First-principles data

When PbIn2S4 (001) [Pnma, no. 62] (S termination above PbS) is calculated with DFT (r2SCAN), the surface energy σ is 0.40 J/m^2.
We ran hybrid DFT (HSE06) on a substitutional C impurity at the As site in ordered InAs0.5P0.5 [P-4m2, no. 115] and found that its (0/−1) level relative to the valence band maximum is 0.02 eV and its (0/−1) level's depth below the conduction band minimum is 0.86 eV.
We ran r²SCAN with HSE06 band edges on a substitutional O impurity at the N site in InGa2N3 [Cmc2_1, no. 36] (site 4a at 0 0.19 0.59, in equilibrium with the phases into which the crystal would decompose) and found that its charge-state +1 formation energy (EF at the VB maximum) is -1.38 eV and its charge-state 0 formation energy (EF at the VB maximum) is 0.77 eV.
We ran r²SCAN+rVV10 with HSE06 band edges on a substitutional Zr impurity at the Y site in Ba2YAlSe5 [P-1, no. 2] (in the growth that favours it most) (remark: further charges may be stable) and found that its charge-state +1 formation energy (EF at the VB maximum) is -1.57 eV, its charge-state 0 formation energy (EF at the VB maximum) is 0.34 eV and its charge-state -1 formation energy (EF at the VB maximum) is 3.48 eV.
We ran DFT (r2SCAN) on the (91-1) surface of KCr5S8 [C2/m] (ending in CrS3 (out of KCr5S8) over KCr4S5 (out of KCr5S8) and KCr5S8) and found that its perpendicular relaxation of the outermost chromium atoms away from the slab's central plane is -0.31 angstrom.
We ran r²SCAN+rVV10 on a neutral Au vacancy in Au2GeS3 [Cmc21] (Au-rich) and found that its energy of formation is 0.41 eV.
When 1T-SiTe2 (01-13) (Te termination above Si) is calculated with r²SCAN+rVV10, the isotropic part of the surface stress tensor (positive for tension) is -0.1 N/m.
We ran hybrid DFT (HSE06) on CuCrO2 (01-12) [R-3m, no. 166] (O termination above CuCr, from the bulk band edges) and found that its conduction band minimum below the vacuum level is 2.39 eV.